Calculated properties

With r2SCAN on HSE06 geometries, we obtain for the carbon–hydrogen complex (C_{B}–H_{i}) in c-boron nitride (charge -1, spin 1/2, about Cs symmetry, nucleus: B with 4 N at 1.48 to 1.58 Å, 2.8 Å from the atom with the most spin, mean of 2 alike) (remark: this charge is never the stable one; in a test radical the isotropic part was over 25% off the all-electron value) an isotropic ¹¹B hyperfine coupling a of -8.99 MHz and an axial ¹¹B hyperfine coupling b (A∥ = a + 2b) of 1.34 MHz.